Calculated properties

At the HSE level, cubic ordered InAs0.25P0.75 (#215) shows a theoretical smallest direct band-gap energy E_g,dir of 1.08 eV and a theoretical band gap in the presence of spin-orbit coupling of 1.02 eV.
According to r2SCAN with the RPA's correction, Pt2Mo-type VNi2 (#71) has a RPA-corrected average energy of a set of vacancies of 1.93 eV.
At the r2SCAN+U level, monoclinic YMnTeO6 (#15) shows a net spin moment of 0.00 μ_B/atom.
At the r²SCAN level, a fluorine interstitial defect in monoclinic BaMg3Ga2 (#12) shows an E_bind (single F interstitial) of 5.03 eV, a relaxation volume of one F interstitial of 7.5 Å³ and a change in total magnetic moment of the cell on adding one F atom of 0.00 μ_B.
According to r²SCAN, orthorhombic ordered Ta0.5Nb0.5W (#71) has a density of 15.91 g cm⁻³, an energy above the convex hull of competing phases of 39 meV/atom, a cohesive energy (E_coh) of 7.62 eV per atom and a total DOS at the Fermi energy of 0.74 per eV per atom.
According to r²SCAN, La2Ni4GaSi3 (P-4m2) has a heat of formation of -0.73 eV per atom.
At the r2SCAN+rVV10 level, Sb4Te3S3 (Cm) shows a net spin moment of 0.00 μ_B/atom.
At the r2SCAN+rVV10 level, monoclinic ordered Bi2Te2.5Se0.5 (#12) shows a density of 7.37 g cm⁻³, an energy above the convex hull of competing phases of 99 meV/atom, a cohesive energy (E_coh) of 2.75 eV per atom and a total DOS at the Fermi energy of 0.04 per eV per atom.
According to r²SCAN, orthorhombic LaRuGa2 (#62) has an average volume per atom of 19.9 Å3/atom.
At the r2SCAN+rVV10 level, monoclinic NiGe3S8F48 (#12) shows a heat of formation of -2.02 eV per atom.
At the r²SCAN level, a neutral Ag vacancy in AgAsS (Pnma) (Ag-rich) shows a defect formation enthalpy ΔH_f of 0.13 eV.
At the r2SCAN, from the Fermi surface level, hexagonal MnFeGa (#194) shows a ⟨ħω_p⟩ of 4.97 eV.